Formula, Case, Theory, Remark, "ΔE per added molecule (3.94 → 4.51 molecules/nm², ΔE < 0 favorable) [eV]", "ΔE per added molecule (4.51 → 5.26 molecules/nm², ΔE < 0 favorable) [eV]"
bare Cu(100) substrate, "ordered monolayer of the thiol C12H10S (R-SH → RS* + ½ H2, R = biphenyl-4-yl)", BEEF-vdW on rev-vdW-DF2 geometries, "not checked against measurements; without the metal adatoms that real thiolates bind; a small difference, which magnifies errors", -0.1, 1.3